DFT results

| Formula | Case | Functional | Remark | Result |
|---|---|---|---|---|
| amorphous hydrogenated silicon carbonitride (a-SiCN:H) containing 39 at.% hydrogen (Si36N22C28H54 model) | reaction Si-C + HF → Si-F + H-C of one molecule with one Si-C bond, at a typical Si–C linkage of 1.89 Å, target Si bonded to 3 N and 1 C, leaving C to 2 H and 2 Si, with Si–C–X angles of 107°, 110° and 115° | transition-state theory on r2SCAN+rVV10 | not checked against measurements; the glass is a bond-switching model; no tunnelling or back reaction | decadic logarithm of the kinetic prefactor in s⁻¹ with the zero-point vibrational term at 900 °C 13.1 |
| methylated silica glass (SiCOH) with three Si atoms for every two methyl groups (simulation cell Si₂₇C₁₈O₄₅H₅₄) | reaction Si-CH3 + HF → Si-F + CH4 of one molecule with one Si-CH3 bond, at one 1.83 Å Si–C linkage selected for a low-energy saddle point, target Si bonded to 3 O and 1 C, leaving C to 3 H and 1 Si, with Si–C–X angles of 110°, 111° and 113° | transition-state theory on r2SCAN+rVV10 | not checked against measurements; the glass is a bond-switching model; no tunnelling or back reaction | decadic logarithm of the kinetic prefactor in s⁻¹ with the zero-point vibrational term at 25 °C 13.8; base-10 logarithm of the unimolecular rate constant in s⁻¹ for reaction of the pre-reactive complex at 400 °C 0.0; log10 of the reaction rate per bond in s⁻¹ at 400 °C, in equilibrium with the gas at 1 bar -3.6; decadic logarithm of the kinetic prefactor in s⁻¹ with the zero-point vibrational term at 400 °C 12.8; base-10 logarithm of the unimolecular rate constant in s⁻¹ for reaction of the pre-reactive complex at 900 °C 5.2; log10 of the reaction rate per bond in s⁻¹ at 900 °C, in equilibrium with the gas at 1 bar 0.4 |
| BPSG dielectric containing three boron and two phosphorus atoms per 14 silicon atoms (represented by Si₂₈B₆P₄O₇₅) | reaction B-O + HF → B-F + H-O of one molecule with one B-O bond, local environment of one typical 1.36 Å bond: 3 O around the attacked B, 1 B and 1 Si around the departing O, with a 127° bond angle at the latter | transition-state theory on r2SCAN+rVV10 | not checked against measurements; the glass is a bond-switching model; the attacked bond doesn't fully break; no tunnelling or back reaction | decadic logarithm of the kinetic prefactor in s⁻¹ with the zero-point vibrational term at 25 °C 13.6; base-10 logarithm of the unimolecular rate constant in s⁻¹ for reaction of the pre-reactive complex at 400 °C 0.9; log10 of the reaction rate per bond in s⁻¹ at 400 °C, in equilibrium with the gas at 1 bar -0.9; decadic logarithm of the kinetic prefactor in s⁻¹ with the zero-point vibrational term at 400 °C 12.7; base-10 logarithm of the unimolecular rate constant in s⁻¹ for reaction of the pre-reactive complex at 900 °C 5.7; log10 of the reaction rate per bond in s⁻¹ at 900 °C, in equilibrium with the gas at 1 bar 2.0 |